LAK on r2SCAN geometries gives an In atom (neighbours O at 2.09, 2.14, 2.15, 2.18 and 2.31 Å; nearest metal Ga at 3.06 Å; 2.05 Å from the defect) at an O vacancy (charge +1; the missing O was bonded to 2 In and 1 Zn; nearest metals In at 2.0 Å, In at 2.1 Å, Zn at 2.1 Å, Ga at 2.9 Å and Zn at 3.4 Å) in a-InGaZnO4 (cooling rate 3 K/ps) (remark: not checked against measurements; a learned potential made the glass; the isotropic part lacks core polarization; this form is never the stable one in HSE06) an isotropic part of the ¹¹⁵In hyperfine tensor of 870 MHz, a ¹¹⁵In hyperfine interaction along the principal axis of weakest coupling of 835 MHz, an intermediate-magnitude principal value of the ¹¹⁵In hyperfine tensor of 840 MHz and an A_max(¹¹⁵In) (hyperfine principal value of largest magnitude) of 934 MHz.